Relaxed structures from a DFT study of Zn on Ga's site next to a vacancy of O in Ga2O3 (C2/m)

They can include metastable forms and reference structures, such as a clean host or a free molecule. Learned potentials proposed many of the starting structures, and made any amorphous part.

A periodic cell (Ga67O101Zn, charge +1), relaxed in HSE06:
169
Lattice="-3.3664 -4.563 -11.2802 -1.3865 -12.168 5.6401 -10.8923 6.084 -5.6401" pbc="T T T"
Ga -13.558 1.529 -15.263
O -13.113 -1.49 -13.511
O -13.095 1.541 -13.491
O -13.105 -4.57 -13.446
Ga -10.162 -3.021 -13.001
Ga -10.209 0.008 -12.942
O -9.212 -1.505 -12.655
O -9.244 -4.558 -12.61
Ga -13.458 -2.99 -12.384
Ga -13.47 -6.084 -12.283
Ga -13.442 0.027 -12.338
O -11.546 -2.986 -11.733
O -5.426 -4.56 -11.619
O -11.556 0.011 -11.646
O -11.512 -6.087 -11.522
O -7.484 -6.084 -10.902
O -7.482 -3.048 -10.902
O -13.599 -1.528 -10.93
O -13.538 -7.558 -10.847
O -13.536 -4.62 -10.84
Ga -11.631 -7.8 -10.445
Ga -11.639 -4.364 -10.443
Ga -11.717 -10.711 -10.231
Ga -5.579 -6.079 -10.222
Ga -5.581 -3.038 -10.218
Ga -11.725 -1.448 -10.226
Ga -11.71 1.554 -10.245
O -9.837 -7.598 -9.879
O -3.657 -6.07 -9.921
O -9.846 -4.57 -9.873
O -9.812 -1.515 -9.919
O -9.801 1.525 -9.922
Ga -8.808 -9.135 -9.612
Ga -8.816 -6.082 -9.604
Ga -8.819 -3.03 -9.605
Ga -8.812 0.005 -9.625
O -12.07 -12.193 -9.075
O -12.039 -9.129 -9.125
O -5.896 -7.606 -9.075
O -5.905 -4.558 -9.068
O -12.039 -3.032 -9.121
O -5.9 -1.513 -9.07
O -12.064 0.037 -9.07
O -12.053 3.054 -9.066
O -8.295 -9.151 -7.861
O -8.31 -6.085 -7.855
O -8.309 -3.015 -7.853
O -8.345 -12.169 -7.848
O -8.36 -0.001 -7.849
Ga -5.458 -13.684 -7.286
Ga -5.463 -10.647 -7.3
Ga -11.601 -9.114 -7.326
Ga -5.445 -7.599 -7.302
Ga -5.443 -4.554 -7.298
Ga -11.599 -3.048 -7.321
Ga -5.453 -1.516 -7.292
Ga -11.591 0.01 -7.296
Ga -11.594 3.046 -7.291
O -10.529 -7.672 -7.101
O -10.532 -4.493 -7.083
O -4.469 -12.165 -6.983
O -10.608 -10.643 -7.04
O -4.462 -9.129 -7
O -4.459 -6.077 -7.01
O -4.455 -3.032 -7.013
O -10.614 -1.516 -7.029
O -10.604 1.529 -7.004
O -10.6 4.564 -7.005
Ga -8.688 -13.682 -6.681
Ga -8.693 -10.651 -6.69
Ga -8.664 -7.628 -6.715
Zn -11.394 -6.086 -6.74
Ga -8.665 -4.546 -6.712
Ga -2.542 -3.024 -6.677
Ga -8.704 -1.517 -6.684
Ga -8.689 1.52 -6.705
O -6.803 -13.697 -5.997
O -6.794 -10.655 -5.999
O -12.935 -9.117 -6.011
O -6.789 -7.609 -6.008
O -6.795 -4.561 -6.011
O -6.797 -1.515 -5.993
O -6.8 1.52 -6.019
O -13.032 -6.076 -5.858
O -8.853 -12.17 -5.278
O -8.841 -9.139 -5.284
O -8.86 -6.09 -5.298
O -2.711 -4.557 -5.279
O -8.845 -3.029 -5.268
O -2.745 -1.542 -5.258
O -8.855 -0.004 -5.273
O -8.851 3.043 -5.295
Ga -6.956 -12.167 -4.592
Ga -6.958 -9.137 -4.593
Ga -6.955 -6.097 -4.622
Ga -6.968 -3.042 -4.6
Ga -6.968 -0.013 -4.607
Ga -6.96 3.028 -4.617
Ga -13.144 -7.579 -4.544
O -5.036 -15.2 -4.273
O -5.032 -12.168 -4.268
O -5.032 -9.133 -4.275
O -11.19 -7.585 -4.309
O -5.041 -6.088 -4.272
O -11.177 -4.577 -4.273
O -5.065 -3.053 -4.252
O -11.174 -1.524 -4.252
O -5.064 0 -4.251
O -11.175 1.516 -4.253
Ga -4.056 -13.688 -3.955
Ga -4.055 -10.646 -3.955
Ga -10.204 -9.116 -4.008
Ga -4.052 -7.608 -3.982
Ga -10.168 -6.091 -3.969
Ga -4.054 -4.565 -3.984
Ga -10.191 -3.048 -3.973
Ga -4.084 -1.527 -3.967
Ga -10.186 -0.005 -3.963
Ga -10.201 3.053 -4.008
O -7.313 -4.579 -3.463
O -7.31 1.516 -3.462
O -7.286 -10.652 -3.433
O -7.295 -7.609 -3.445
O -7.312 -1.525 -3.411
O -3.553 -13.665 -2.196
O -3.553 -10.661 -2.195
O -9.747 -9.126 -2.229
O -3.577 -7.614 -2.21
O -9.73 -6.107 -2.206
O -3.618 -4.562 -2.201
O -9.746 -3.038 -2.172
O -3.638 -1.523 -2.187
O -3.633 1.52 -2.192
Ga -6.83 -10.652 -1.66
Ga -6.832 -7.622 -1.672
Ga -6.789 -4.595 -1.725
Ga -6.829 -1.525 -1.65
O -5.839 -12.169 -1.364
O -5.836 -9.134 -1.381
O -5.834 -6.108 -1.38
O -11.985 -4.555 -1.348
O -5.874 -3.055 -1.336
Ga -10.077 -7.629 -1.055
Ga -10.09 -4.601 -1.083
Ga -3.931 -12.162 -1.019
Ga -3.922 -9.129 -1.036
Ga -3.922 -6.094 -1.048
Ga -3.938 -3.047 -1.033
Ga -3.943 0.002 -1.031
O -8.171 -4.619 -0.45
O -2.036 -9.126 -0.362
O -8.181 -7.618 -0.372
O -2.043 -6.074 -0.36
O -2.049 -3.037 -0.358
O -4.126 -10.615 0.38
O -4.09 -7.601 0.364
O -10.23 -6.075 0.354
O -4.106 -4.554 0.37
Ga -2.194 -7.609 1.041
Ga -2.243 -10.654 1.095
Ga -2.203 -4.565 1.051
O -6.444 -9.119 1.373
O -6.438 -6.086 1.358
Ga -5.463 -10.644 1.667
Ga -5.437 -7.606 1.657
O -2.535 -9.12 2.219
O -2.528 -6.089 2.203
O -2.588 -12.157 2.281
Ga -2.09 -12.167 4.029

A periodic cell (Ga67O101Zn, charge -1), relaxed in HSE06:
169
Lattice="-3.3664 -4.563 -11.2802 -1.3865 -12.168 5.6401 -10.8923 6.084 -5.6401" pbc="T T T"
Ga -13.565 -1.518 -15.256
Ga -13.563 1.524 -15.259
O -13.098 -4.567 -13.487
O -13.108 -1.521 -13.482
O -13.107 1.52 -13.488
Ga -10.205 -2.998 -12.936
Ga -10.198 0.105 -12.933
O -9.222 -4.535 -12.663
O -9.235 -1.461 -12.65
Ga -13.442 -6.088 -12.33
Ga -13.434 -3.046 -12.323
Ga -13.433 0.005 -12.323
O -11.551 -6.087 -11.658
O -5.413 -4.559 -11.647
O -11.553 -3.032 -11.644
O -11.549 0.014 -11.642
O -13.612 -7.607 -10.93
O -7.461 -6.081 -10.922
O -13.601 -4.569 -10.917
O -7.469 -3.038 -10.913
O -13.603 -1.522 -10.912
Ga -11.719 -10.631 -10.216
Ga -11.72 -7.607 -10.241
Ga -5.575 -6.082 -10.227
Ga -11.716 -4.581 -10.218
Ga -5.572 -3.034 -10.239
Ga -11.713 -1.53 -10.228
Ga -11.704 1.527 -10.245
O -9.799 -7.609 -9.89
O -3.656 -6.081 -9.916
O -9.802 -4.562 -9.945
O -9.8 -1.529 -9.909
O -9.799 1.51 -9.896
Ga -8.812 -9.139 -9.625
Ga -8.813 -6.079 -9.626
Ga -8.816 -3.052 -9.616
Ga -8.812 -0.01 -9.617
O -12.048 -12.151 -9.068
O -12.044 -9.115 -9.082
O -5.892 -7.604 -9.064
O -12.043 -6.097 -9.082
O -5.895 -4.554 -9.079
O -12.045 -3.06 -9.071
O -5.906 -1.516 -9.076
O -12.045 -0.007 -9.076
O -12.036 3.042 -9.07
O -8.331 -9.18 -7.881
O -8.332 -6.033 -7.884
O -8.38 -12.155 -7.836
O -8.379 -3.058 -7.839
O -8.367 -0.017 -7.838
Ga -5.458 -10.651 -7.298
Ga -11.528 -8.865 -7.289
Ga -5.425 -7.606 -7.284
Ga -11.528 -6.346 -7.289
Ga -5.451 -4.559 -7.299
Ga -11.584 -3.148 -7.295
Ga -5.444 -1.519 -7.3
Ga -11.589 -0.046 -7.301
Ga -11.587 3.02 -7.296
O -4.464 -12.174 -7.018
O -10.632 -10.513 -7.012
O -4.448 -9.141 -7.018
O -4.448 -6.073 -7.017
O -10.632 -4.698 -7.014
O -4.455 -3.039 -7.013
O -10.62 -1.583 -7.01
O -10.611 1.49 -7.002
O -10.604 4.549 -7.013
Ga -8.706 -13.669 -6.68
Ga -8.713 -10.61 -6.683
Zn -8.575 -7.606 -6.707
Ga -8.711 -4.602 -6.686
Ga -2.532 -3.043 -6.687
Ga -8.702 -1.543 -6.683
Ga -8.694 1.51 -6.685
O -6.801 -13.688 -6.007
O -6.789 -10.66 -5.999
O -12.942 -9.123 -5.993
O -12.942 -6.089 -5.992
O -6.787 -4.551 -6.004
O -6.798 -1.522 -6.01
O -6.801 1.518 -6.006
O -6.682 -7.606 -5.928
O -8.858 -12.172 -5.272
O -8.832 -6.03 -5.25
O -2.71 -4.564 -5.273
O -8.856 -3.039 -5.278
O -2.721 -1.521 -5.274
O -8.855 -0.003 -5.273
O -8.853 3.041 -5.27
O -8.833 -9.181 -5.247
Ga -6.958 -12.157 -4.599
Ga -6.954 -9.116 -4.592
Ga -13.099 -7.611 -4.609
Ga -6.953 -6.09 -4.595
Ga -6.957 -3.048 -4.605
Ga -6.962 0.004 -4.596
Ga -6.963 3.055 -4.585
O -11.151 -7.609 -4.355
O -5.043 -15.207 -4.274
O -5.039 -12.17 -4.271
O -11.187 -4.561 -4.259
O -5.042 -3.036 -4.266
O -11.183 -1.521 -4.269
O -5.049 0.007 -4.268
O -11.183 1.523 -4.269
O -5.034 -9.133 -4.248
O -5.033 -6.074 -4.247
Ga -4.051 -13.689 -3.982
Ga -4.05 -10.652 -3.975
Ga -10.184 -9.139 -3.989
Ga -4.059 -7.603 -3.976
Ga -10.184 -6.08 -3.993
Ga -4.05 -4.555 -3.976
Ga -10.196 -3.043 -3.983
Ga -4.06 -1.514 -3.982
Ga -10.199 0.001 -3.978
O -7.28 -10.649 -3.425
O -7.304 -7.603 -3.414
O -7.279 -4.555 -3.432
O -7.29 -1.519 -3.442
O -7.296 1.531 -3.434
O -3.601 -13.689 -2.208
O -3.605 -10.646 -2.199
O -9.762 -9.134 -2.202
O -3.598 -7.603 -2.199
O -9.757 -6.093 -2.208
O -3.593 -4.552 -2.2
O -9.74 -3.045 -2.21
O -3.604 -1.51 -2.205
O -3.614 1.537 -2.2
Ga -6.829 -10.646 -1.653
Ga -6.83 -4.552 -1.66
Ga -6.836 -1.502 -1.666
Ga -6.837 -7.598 -1.648
O -5.843 -12.168 -1.362
O -5.85 -9.121 -1.355
O -5.844 -6.076 -1.368
O -11.994 -4.569 -1.368
O -5.849 -3.026 -1.361
Ga -10.077 -4.567 -1.053
Ga -3.918 -12.169 -1.044
Ga -3.933 -9.127 -1.042
Ga -10.076 -7.609 -1.044
Ga -3.93 -6.08 -1.046
Ga -3.932 -3.033 -1.044
Ga -3.941 0.011 -1.045
O -2.042 -9.141 -0.362
O -8.192 -7.609 -0.362
O -2.043 -6.093 -0.364
O -8.187 -4.561 -0.379
O -2.041 -3.041 -0.36
O -4.102 -10.644 0.371
O -4.096 -7.607 0.371
O -10.241 -6.083 0.362
O -4.093 -4.561 0.36
Ga -2.2 -10.664 1.033
Ga -2.204 -7.614 1.043
Ga -2.208 -4.563 1.053
O -6.436 -6.091 1.34
O -6.436 -9.122 1.372
Ga -5.446 -10.641 1.662
Ga -5.446 -7.601 1.665
O -2.534 -12.181 2.208
O -2.544 -9.134 2.202
O -2.53 -6.09 2.202
Ga -2.084 -12.179 3.981
Ga -2.088 -9.132 3.977

A periodic cell (Ga67O101Zn, charge +1), relaxed in DD-r2SCAN (26.5% exact exchange):
169
Lattice="-3.3153 -4.5262 -11.2031 -1.3831 -12.0698 5.6015 -10.7797 6.0349 -5.6015" pbc="T T T"
Ga -13.395 1.515 -15.159
O -12.945 -4.534 -13.355
O -12.955 -1.479 -13.419
O -12.936 1.529 -13.4
Ga -10.046 -2.996 -12.912
Ga -10.092 0.008 -12.855
O -9.097 -1.492 -12.572
O -9.13 -4.522 -12.527
Ga -13.303 -2.968 -12.296
Ga -13.289 0.026 -12.254
Ga -13.315 -6.035 -12.202
O -11.411 -2.961 -11.647
O -11.421 0.011 -11.564
O -5.349 -4.524 -11.539
O -11.379 -6.038 -11.44
O -13.451 -1.515 -10.859
O -13.391 -7.499 -10.777
O -7.393 -6.036 -10.832
O -13.39 -4.581 -10.771
O -7.392 -3.024 -10.833
Ga -11.501 -7.735 -10.368
Ga -11.509 -4.332 -10.367
Ga -11.586 -10.624 -10.164
Ga -5.507 -6.032 -10.154
Ga -5.51 -3.014 -10.15
Ga -11.594 -1.438 -10.159
Ga -11.581 1.54 -10.175
O -3.605 -6.023 -9.852
O -9.69 1.512 -9.852
O -9.723 -7.537 -9.81
O -9.731 -4.534 -9.804
O -9.7 -1.505 -9.849
Ga -8.704 0.004 -9.559
Ga -8.699 -9.061 -9.546
Ga -8.706 -6.034 -9.537
Ga -8.709 -3.007 -9.539
O -11.914 -9.056 -9.062
O -11.914 -3.009 -9.058
O -11.945 -12.094 -9.014
O -5.829 -7.546 -9.013
O -5.839 -4.523 -9.007
O -5.834 -1.502 -9.009
O -11.939 0.035 -9.009
O -11.928 3.028 -9.004
O -8.241 -12.071 -7.795
O -8.189 -9.079 -7.808
O -8.205 -6.036 -7.801
O -8.202 -2.991 -7.8
O -8.256 -0.002 -7.796
Ga -5.402 -10.562 -7.251
Ga -11.482 -9.041 -7.277
Ga -5.382 -7.539 -7.252
Ga -11.48 -3.024 -7.273
Ga -5.396 -13.574 -7.238
Ga -5.381 -4.518 -7.249
Ga -5.391 -1.505 -7.244
Ga -11.47 0.009 -7.247
Ga -11.474 3.021 -7.242
O -10.41 -7.614 -7.056
O -10.49 -10.557 -6.995
O -4.403 -9.058 -6.955
O -4.4 -6.03 -6.965
O -10.413 -4.454 -7.04
O -4.396 -3.009 -6.969
O -10.497 -1.505 -6.984
O -10.487 1.516 -6.96
O -10.483 4.528 -6.962
O -4.409 -12.067 -6.939
Ga -8.563 -7.567 -6.669
Zn -11.268 -6.038 -6.694
Ga -8.564 -4.509 -6.666
Ga -8.591 1.507 -6.659
Ga -8.59 -13.572 -6.636
Ga -8.595 -10.565 -6.644
Ga -2.502 -3 -6.632
Ga -8.605 -1.505 -6.638
O -6.724 -13.587 -5.954
O -6.715 -10.57 -5.954
O -12.797 -9.043 -5.967
O -6.708 -7.548 -5.963
O -6.713 -4.525 -5.966
O -6.72 1.507 -5.974
O -6.716 -1.503 -5.949
O -12.894 -6.028 -5.819
O -8.748 -9.065 -5.252
O -8.768 -6.042 -5.267
O -8.758 3.017 -5.263
O -8.76 -12.072 -5.246
O -2.676 -4.52 -5.248
O -8.751 -3.005 -5.236
O -2.709 -1.531 -5.227
O -8.762 -0.004 -5.241
Ga -6.882 -12.069 -4.562
Ga -6.884 -9.062 -4.563
Ga -6.88 -6.047 -4.591
Ga -6.893 -3.017 -4.569
Ga -6.893 -0.012 -4.576
Ga -6.885 3.003 -4.586
Ga -13.01 -7.519 -4.516
O -11.075 -7.524 -4.278
O -4.981 -15.08 -4.243
O -4.978 -12.07 -4.239
O -4.978 -9.057 -4.244
O -4.986 -6.039 -4.24
O -11.063 -4.542 -4.242
O -5.009 -3.028 -4.22
O -11.059 -1.513 -4.22
O -5.008 0 -4.22
O -11.061 1.503 -4.222
Ga -10.093 -9.044 -3.981
Ga -3.998 -7.545 -3.955
Ga -4 -4.528 -3.956
Ga -10.09 3.027 -3.98
Ga -4.006 -13.58 -3.931
Ga -4.006 -10.559 -3.931
Ga -10.056 -6.042 -3.941
Ga -10.08 -3.025 -3.946
Ga -4.03 -1.514 -3.941
Ga -10.074 -0.006 -3.935
O -7.217 -10.566 -3.41
O -7.227 -7.546 -3.422
O -7.245 -4.542 -3.439
O -7.242 -1.513 -3.388
O -7.241 1.503 -3.438
O -3.506 -13.556 -2.185
O -3.506 -10.575 -2.184
O -9.64 -9.053 -2.215
O -3.528 -7.553 -2.196
O -9.623 -6.058 -2.191
O -3.569 -4.525 -2.186
O -9.637 -3.014 -2.159
O -3.589 -1.511 -2.173
O -3.584 1.507 -2.179
Ga -6.767 -7.561 -1.661
Ga -6.725 -4.559 -1.712
Ga -6.764 -10.567 -1.649
Ga -6.766 -1.514 -1.639
O -5.776 -12.072 -1.358
O -5.773 -9.06 -1.376
O -5.771 -6.06 -1.374
O -11.864 -4.518 -1.342
O -5.812 -3.031 -1.33
Ga -9.987 -4.564 -1.074
Ga -3.886 -12.064 -1.014
Ga -3.879 -9.056 -1.03
Ga -9.975 -7.568 -1.048
Ga -3.879 -6.046 -1.041
Ga -3.895 -3.023 -1.026
Ga -3.899 0.001 -1.025
O -2.01 -9.053 -0.356
O -8.098 -7.557 -0.367
O -2.017 -6.026 -0.355
O -8.088 -4.584 -0.441
O -2.023 -3.013 -0.353
O -10.133 -6.027 0.348
O -4.087 -10.53 0.372
O -4.051 -7.54 0.357
O -4.067 -4.518 0.363
Ga -2.173 -7.548 1.033
Ga -2.182 -4.529 1.042
Ga -2.221 -10.568 1.084
O -6.384 -9.045 1.366
O -6.378 -6.037 1.351
Ga -5.381 -7.545 1.646
Ga -5.406 -10.558 1.655
O -2.519 -9.047 2.203
O -2.513 -6.041 2.187
O -2.571 -12.06 2.262
Ga -2.078 -12.068 3.999

A periodic cell (Ga67O101Zn, charge -1), relaxed in DD-r2SCAN (26.5% exact exchange):
169
Lattice="-3.3153 -4.5262 -11.2031 -1.3831 -12.0698 5.6015 -10.7797 6.0349 -5.6015" pbc="T T T"
Ga -13.403 1.511 -15.156
O -12.942 -4.53 -13.396
O -12.952 -1.51 -13.392
O -12.952 1.505 -13.397
Ga -10.09 -2.974 -12.848
Ga -10.083 0.104 -12.845
O -9.11 -4.499 -12.579
O -9.123 -1.449 -12.567
Ga -13.291 -6.039 -12.245
Ga -13.285 -3.022 -12.239
Ga -13.284 0.003 -12.239
O -11.418 -6.038 -11.573
O -5.338 -4.523 -11.566
O -11.421 -3.009 -11.562
O -11.416 0.011 -11.56
O -13.465 -7.546 -10.859
O -7.373 -6.032 -10.852
O -13.456 -4.532 -10.847
O -7.381 -3.013 -10.843
O -13.458 -1.511 -10.842
Ga -11.591 -7.546 -10.17
Ga -5.505 -6.033 -10.16
Ga -5.502 -3.01 -10.17
Ga -11.585 -1.518 -10.16
Ga -11.576 1.513 -10.177
Ga -11.591 -10.546 -10.146
Ga -11.588 -4.544 -10.148
O -9.693 -4.526 -9.874
O -9.69 -7.548 -9.822
O -3.606 -6.033 -9.848
O -9.691 -1.517 -9.839
O -9.69 1.497 -9.826
Ga -8.705 -9.065 -9.56
Ga -8.706 -6.03 -9.561
Ga -8.71 -3.028 -9.551
Ga -8.706 -0.01 -9.551
O -11.925 -12.055 -9.006
O -11.921 -9.043 -9.017
O -5.827 -7.543 -9.005
O -11.921 -6.047 -9.017
O -5.83 -4.518 -9.019
O -11.922 -3.034 -9.009
O -5.841 -1.504 -9.014
O -11.923 -0.008 -9.015
O -11.914 3.016 -9.009
O -8.277 -12.058 -7.784
O -8.225 -9.108 -7.829
O -8.226 -5.984 -7.831
O -8.276 -3.033 -7.787
O -8.265 -0.017 -7.786
Ga -5.398 -10.565 -7.25
Ga -5.391 -4.523 -7.251
Ga -5.383 -1.508 -7.25
Ga -11.47 -0.047 -7.253
Ga -11.405 -8.792 -7.238
Ga -5.371 -7.546 -7.237
Ga -11.404 -6.297 -7.239
Ga -11.465 -3.124 -7.247
Ga -11.468 2.995 -7.248
O -4.407 -12.076 -6.973
O -10.515 -10.429 -6.967
O -4.393 -9.066 -6.974
O -4.393 -6.026 -6.973
O -10.514 -4.66 -6.969
O -4.398 -3.016 -6.968
O -10.504 -1.572 -6.965
O -10.495 1.477 -6.958
O -10.488 4.512 -6.969
Zn -8.493 -7.545 -6.659
Ga -8.609 -13.56 -6.635
Ga -8.614 -10.526 -6.637
Ga -8.611 -4.564 -6.64
Ga -2.493 -3.02 -6.643
Ga -8.605 -1.53 -6.638
Ga -8.597 1.498 -6.639
O -6.723 -13.578 -5.964
O -6.711 -10.575 -5.955
O -12.803 -9.051 -5.952
O -12.803 -6.039 -5.951
O -6.709 -4.514 -5.959
O -6.72 -1.51 -5.966
O -6.723 1.506 -5.962
O -6.609 -7.545 -5.886
O -8.766 -12.073 -5.241
O -8.744 -9.106 -5.216
O -8.743 -5.983 -5.218
O -2.677 -4.527 -5.242
O -8.764 -3.016 -5.246
O -2.685 -1.509 -5.243
O -8.763 -0.005 -5.242
O -8.762 3.015 -5.238
Ga -6.885 -12.059 -4.569
Ga -6.883 -9.043 -4.563
Ga -12.968 -7.55 -4.578
Ga -6.881 -6.043 -4.566
Ga -6.884 -3.024 -4.574
Ga -6.888 0.003 -4.565
Ga -6.889 3.029 -4.555
O -11.043 -7.548 -4.312
O -4.989 -15.085 -4.244
O -4.986 -12.073 -4.24
O -4.981 -9.06 -4.217
O -4.981 -6.025 -4.216
O -11.074 -4.525 -4.227
O -4.988 -3.012 -4.235
O -11.071 -1.51 -4.238
O -4.994 0.006 -4.237
O -11.071 1.509 -4.239
Ga -4.001 -13.579 -3.956
Ga -10.076 -9.065 -3.959
Ga -4.01 -7.543 -3.951
Ga -10.076 -6.032 -3.963
Ga -3.999 -4.518 -3.95
Ga -10.086 -3.02 -3.956
Ga -4.007 -1.502 -3.956
Ga -10.09 0 -3.951
Ga -4 -10.566 -3.949
Ga -10.09 3.019 -3.949
O -7.213 -10.564 -3.402
O -7.236 -7.542 -3.391
O -7.212 -4.52 -3.408
O -7.222 -1.507 -3.418
O -7.227 1.518 -3.411
O -3.556 -13.579 -2.194
O -3.559 -10.559 -2.186
O -9.655 -9.06 -2.187
O -3.552 -7.542 -2.186
O -9.651 -6.044 -2.192
O -3.546 -4.516 -2.187
O -9.635 -3.021 -2.195
O -3.557 -1.498 -2.192
O -3.567 1.523 -2.186
Ga -6.772 -1.49 -1.654
Ga -6.765 -10.561 -1.642
Ga -6.773 -7.537 -1.637
Ga -6.767 -4.516 -1.649
O -5.781 -12.07 -1.356
O -5.784 -6.028 -1.362
O -11.875 -4.532 -1.362
O -5.788 -3.002 -1.355
O -5.789 -9.048 -1.349
Ga -3.875 -12.071 -1.038
Ga -3.891 -9.053 -1.036
Ga -9.976 -7.548 -1.036
Ga -3.888 -6.031 -1.04
Ga -9.977 -4.53 -1.044
Ga -3.89 -3.01 -1.038
Ga -3.899 0.01 -1.039
O -2.018 -9.067 -0.358
O -8.11 -7.548 -0.355
O -2.018 -6.044 -0.36
O -8.105 -4.525 -0.371
O -2.017 -3.017 -0.356
O -4.064 -10.559 0.363
O -4.058 -7.546 0.363
O -10.145 -6.035 0.357
O -4.055 -4.524 0.353
Ga -2.181 -10.578 1.024
Ga -2.185 -7.554 1.034
Ga -2.189 -4.528 1.044
O -6.378 -6.043 1.333
O -6.377 -9.049 1.365
Ga -5.39 -10.555 1.649
Ga -5.391 -7.54 1.652
O -2.521 -12.082 2.192
O -2.53 -9.061 2.187
O -2.516 -6.043 2.185
Ga -2.079 -9.058 3.949
Ga -2.074 -12.081 3.953

A periodic cell (Ga67O101Zn, charge +1), relaxed in r2SCAN:
169
Lattice="-3.3555 -4.5596 -11.2827 -1.3864 -12.1589 5.6413 -10.8701 6.0794 -5.6413" pbc="T T T"
Ga -13.518 1.527 -15.264
O -13.053 -4.568 -13.451
O -13.063 -1.492 -13.513
O -13.044 1.539 -13.494
Ga -10.141 -3.018 -13.005
Ga -10.187 0.009 -12.949
O -9.185 -1.503 -12.663
O -9.216 -4.555 -12.619
Ga -13.422 -2.992 -12.383
Ga -13.434 -6.08 -12.29
Ga -13.407 0.025 -12.342
O -11.513 -2.982 -11.725
O -5.404 -4.557 -11.618
O -11.523 0.012 -11.644
O -11.482 -6.082 -11.521
O -13.511 -7.555 -10.857
O -7.464 -6.08 -10.912
O -13.51 -4.612 -10.852
O -7.463 -3.045 -10.912
O -13.57 -1.525 -10.938
Ga -11.604 -7.788 -10.437
Ga -11.611 -4.368 -10.436
Ga -11.688 -10.701 -10.236
Ga -5.562 -6.076 -10.225
Ga -5.565 -3.037 -10.221
Ga -11.696 -1.451 -10.23
Ga -11.683 1.55 -10.246
O -9.809 -7.593 -9.88
O -3.645 -6.067 -9.92
O -9.817 -4.567 -9.873
O -9.788 -1.516 -9.916
O -9.778 1.523 -9.919
Ga -8.779 -9.129 -9.611
Ga -8.785 -6.079 -9.604
Ga -8.789 -3.029 -9.604
Ga -8.784 0.004 -9.624
O -12.058 -12.182 -9.079
O -12.028 -9.122 -9.125
O -5.894 -7.601 -9.077
O -5.905 -4.556 -9.071
O -12.027 -3.033 -9.121
O -5.9 -1.513 -9.074
O -12.052 0.034 -9.074
O -12.042 3.049 -9.068
O -8.255 -9.145 -7.863
O -8.27 -6.081 -7.857
O -8.268 -3.014 -7.854
O -8.32 -0.002 -7.85
O -8.306 -12.16 -7.85
Ga -5.447 -13.674 -7.291
Ga -5.453 -10.64 -7.305
Ga -11.58 -9.106 -7.329
Ga -5.432 -7.595 -7.306
Ga -5.431 -4.551 -7.303
Ga -11.578 -3.048 -7.325
Ga -5.442 -1.516 -7.298
Ga -11.568 0.008 -7.301
Ga -11.571 3.043 -7.296
O -10.502 -7.665 -7.113
O -10.505 -4.492 -7.095
O -4.452 -12.156 -6.99
O -10.581 -10.634 -7.046
O -4.446 -9.125 -7.006
O -4.442 -6.074 -7.017
O -4.439 -3.03 -7.021
O -10.587 -1.517 -7.035
O -10.577 1.526 -7.012
O -10.573 4.56 -7.015
Zn -11.37 -6.082 -6.756
Ga -8.665 -13.672 -6.684
Ga -8.671 -10.643 -6.692
Ga -8.639 -7.622 -6.717
Ga -8.64 -4.544 -6.713
Ga -2.53 -3.023 -6.681
Ga -8.68 -1.517 -6.686
Ga -8.666 1.518 -6.707
O -6.783 -13.687 -5.994
O -6.774 -10.648 -5.994
O -12.903 -9.108 -6.006
O -6.767 -7.604 -6.004
O -6.772 -4.559 -6.006
O -6.775 -1.515 -5.989
O -6.779 1.517 -6.014
O -12.997 -6.072 -5.861
O -8.835 -12.161 -5.285
O -8.823 -9.131 -5.292
O -8.84 -6.086 -5.307
O -2.704 -4.553 -5.287
O -8.826 -3.029 -5.276
O -2.737 -1.54 -5.267
O -8.836 -0.004 -5.281
O -8.833 3.039 -5.302
Ga -6.941 -12.158 -4.593
Ga -6.942 -9.129 -4.594
Ga -6.939 -6.091 -4.621
Ga -6.951 -3.04 -4.6
Ga -6.952 -0.012 -4.608
Ga -6.944 3.026 -4.617
Ga -13.115 -7.576 -4.547
O -5.025 -15.191 -4.271
O -5.021 -12.159 -4.267
O -5.022 -9.124 -4.271
O -11.166 -7.582 -4.307
O -5.029 -6.083 -4.268
O -11.155 -4.573 -4.271
O -5.052 -3.051 -4.248
O -11.15 -1.524 -4.248
O -5.052 0 -4.248
O -11.152 1.514 -4.249
Ga -4.042 -13.679 -3.955
Ga -4.041 -10.637 -3.955
Ga -10.175 -9.111 -4.006
Ga -4.034 -7.601 -3.98
Ga -10.142 -6.086 -3.972
Ga -4.036 -4.562 -3.982
Ga -10.162 -3.046 -3.971
Ga -4.066 -1.525 -3.967
Ga -10.157 -0.006 -3.961
Ga -10.172 3.049 -4.005
O -7.314 -4.575 -3.463
O -7.311 1.515 -3.462
O -7.287 -10.644 -3.435
O -7.295 -7.603 -3.447
O -7.312 -1.524 -3.413
O -3.525 -13.655 -2.199
O -3.526 -10.654 -2.199
O -9.707 -9.121 -2.23
O -3.549 -7.609 -2.211
O -9.693 -6.102 -2.209
O -3.589 -4.559 -2.201
O -9.705 -3.036 -2.174
O -3.609 -1.522 -2.189
O -3.604 1.519 -2.194
Ga -6.819 -10.645 -1.663
Ga -6.821 -7.617 -1.676
Ga -6.779 -4.592 -1.726
Ga -6.819 -1.524 -1.654
O -5.823 -12.161 -1.371
O -5.819 -9.127 -1.387
O -5.818 -6.104 -1.385
O -11.958 -4.552 -1.355
O -5.857 -3.053 -1.342
Ga -10.054 -7.622 -1.058
Ga -10.065 -4.597 -1.084
Ga -3.918 -12.154 -1.022
Ga -3.91 -9.123 -1.038
Ga -3.911 -6.09 -1.049
Ga -3.926 -3.045 -1.035
Ga -3.93 0.001 -1.034
O -2.026 -9.121 -0.355
O -8.16 -7.613 -0.368
O -2.033 -6.071 -0.355
O -8.15 -4.618 -0.441
O -2.038 -3.035 -0.353
O -10.212 -6.073 0.347
O -4.118 -10.609 0.372
O -4.083 -7.596 0.358
O -4.098 -4.552 0.363
Ga -2.188 -7.603 1.042
Ga -2.236 -10.645 1.094
Ga -2.197 -4.562 1.051
O -6.432 -9.112 1.378
O -6.425 -6.082 1.363
Ga -5.446 -10.636 1.669
Ga -5.42 -7.601 1.66
O -2.546 -9.113 2.218
O -2.539 -6.085 2.203
O -2.597 -12.149 2.277
Ga -2.089 -12.158 4.025
